Computed values

tetragonal InTiTaO₆ (space group P4₂)
functional: evGW0 from r2SCAN
minimum direct band gap (evGW0): 4.44 eV